gas-phase dissociative ionization e⁻ + AlMe(AsH3) → Al(AsH3)⁺ + CH3 + 2 e⁻ by r2SCAN-D4//ωB97X-D3(BJ) (remark: not checked against measurements) -> thermochemical reaction threshold ΔE(0 K) 8.23 eV
CHCHCHCHC adsorbed on Si-terminated hexagonal MoSi2(10-11) by RPBE//rev-vdW-DF2 (remark: the same calculation in rev-vdW-DF2 missed its lab check) -> formation energy w.r.t. CH4(g) + H2(g) 6.52 eV
amorphous In-Ga-Zn oxide (In:Ga:Zn = 4:1:1), O atom (bonded to 3 In and 1 Ga at 1.91 to 2.21 Å), defect-free, quenched sample 1 by LAK on r2SCAN geometries (remark: such values missed their lab check; a learned potential made the glass) -> ¹⁷O C_Q 1.59 MHz
Cu2O(100) surface bearing 5.6 bridging OH groups per nm², representing the native oxide of copper, reaction Ru(cymene)(chd) → C16H21Ru* + H* (by C-H scission; Ru(cymene)(chd) = (1,3-cyclohexadiene)(p-cymene)ruthenium), in-plane cell area 1.43 nm² by HSE06-D3(BJ)//r2SCAN+rVV10 (remark: not checked against measurements) -> E(adsorbed products) − E(separated reactants) 0.15 eV
a-Si3N4 with an areal density of 4.3 per nm² for NH2 and 4.3 per nm² for NH, tetrakis(dimethylamido)hafnium adsorbed on a full inhibitor layer of 1,2,4-triazole (bound by triazole + NH2* → C2H2N3* + NH3; 3.4 per nm²), less one molecule per cell,, in-plane cell area 1.16 nm² by transition-state theory on r2SCAN+rVV10 (remark: not checked against measurements; one patch of a glass that a learned potential made; the slab has a lower form; with estimated vibrations) -> Arrhenius activation energy of molecular desorption at 250 °C 1.28 eV, log10 of the desorption prefactor of the molecularly adsorbed species in s⁻¹ at 250 °C 22.4, log10(k_des/s⁻¹) for molecular desorption at 150 °C 7.1, log10(k_des/s⁻¹) for molecular desorption at 250 °C 10.0, log10(k_des/s⁻¹) for molecular desorption at 350 °C 12.0
gaseous Ru(C4H6), name: (butadiene)ruthenium by r2SCAN-D4//ωB97X-D3(BJ) -> singlet–triplet splitting ΔEST (triplet minus singlet, no ZPE) 0.36 eV
wurtzite Al0.67Sc0.33N containing 2.08 at.% gadolinium relative to total cations, σ = 0, single SQS configuration, Al31Sc16GdN48 by DFT-HSE06 -> ε⊥^S (static, E ⊥ c) 9.42, εzz (static, z ∥ c) at constant strain 12.96
amorphous InGaZnO4 bearing 6.9 OH groups per square nanometer, surface O atom (bonded to In, and to Hf of the adsorbate; 0.2 Å above the adsorbate-free surface's top heavy atom) beside the adsorbed product of the step O-H* + O-HfCl3* → (O)2HfCl2* + HCl (earlier: HfCl4 binds at O-H and loses Cl as HCl), θ = 0.86 nm⁻² by HSE06 ΔSCF on r2SCAN+rVV10 geometries (remark: its lab check passed, but had no case like this; one small patch, and a learned potential made the glass; the surface is metastable, as it has a lower form; the product may have lower forms) -> O 1s core-electron binding energy (CEBE) from the adsorbate-free substrate's vacuum level on a scale anchored to one measured line 534.62 eV, O 1s core-level shift with respect to the substrate line 0.08 eV
aqueous [VOF(H2O)4]⁺, octahedral, doublet by B3LYP-D4/C-PCM with 12 explicit outer waters -> V–F bond length (avg.) 1.890 angstrom, d_avg(V=O) 1.591 angstrom, average V–OH₂ bond length 2.125 angstrom, number of solute–outer water hydrogen bonds with the solute as donor 8, nHB accepted from outer-shell waters 3
cubic AlAs, interstitial phosphorus atom by DD-RSH-CAM (remark: a lower state may be missing; a further charge may be stable; this method missed its lab check) -> lowest value of q among the stable charge states -1 e
the reaction RuO(dmpd)* → RuO* + dmpd* on Ru(10-15), dmpd: 2,4-dimethylpentadienyl by r2SCAN+rVV10//rev-vdW-DF2 (remark: this method puts whole depositions too far uphill) -> reaction energy E_rxn, non-interacting separate adsorbates -0.92 eV
amorphous Ga-Zn oxide (Ga:Zn = 1:1), Ga atom (bonded to 5 O; 2.35 Å from the defect) at interstitial H (charge +1; as a hydroxyl; nearest metals Ga at 2.3 Å, Zn at 2.3 Å, Ga at 2.4 Å, Ga at 2.6 Å and Zn at 2.8 Å) by HSE06 on r2SCAN geometries (remark: such values missed their lab check; a learned potential made the glass) -> C_Q(⁷¹Ga) 11.6 MHz